Simulation summary

wurtz-stannite Cu<sub>2</sub>HgSiS<sub>4</sub>, hafnium replacing mercury, 1 out of 4
functional: HSE
mean distance from the doped site to its 4 nearest neighbours: 2.488 Å
change in volume per atom: 0.833 %

La<sub>2</sub>PTe in R3m, (11-20) surface, thickness t = 4.2 Å
functional: BEEF-vdW
work function: 3.40 eV

wurtzite CdSe in P63mc, (10-10) surface, 3.7 Å film
functional: r²SCAN
electron affinity: 3.71 eV
expt.: CdSe (P63mc): electron affinity = 4.95 eV (approximate value)

Ag7Cu2 in R-3, (0001) surface, 13.6 Å film
functional: vdW-DF2
work function: 4.62 eV